Simulation summary

B2GP-PLYP-D3(BJ)//ωB97X-D3(BJ) predicts that the gas-phase ion-pair formation e⁻ + Cu(hfac) → Cu⁺ + hfac⁻ + e⁻ (hfac: hexafluoroacetylacetonato) (remark: not checked against measurements) has a thermodynamic threshold (T = 0 K) of 7.60 eV.
CCSD(T)//ωB97X-D3(BJ) predicts that the fragmentation of gaseous TeH(CF₃) into TeH and CF₃⁻ upon electron capture (remark: not checked against measurements) has a thermodynamic threshold (T = 0 K) of 0.38 eV.